Computed values

Sb_Mo in Mo3Si(110) (Si-terminated, site depth 0.6 Å), structural relaxation displaces antimony from the site
functional: BEEF-vdW on rescaled rev-vdW-DF2 geometries
remark: the same calculation in rev-vdW-DF2 missed its lab check on pure metals
substitution energy (Sb taken from gaseous SbH3 minus 3/2 H2, Mo returned to solid Mo): -0.72 eV
segregation energy (from the like site 4.1 Å deep, negative if this site is favored): -2.38 eV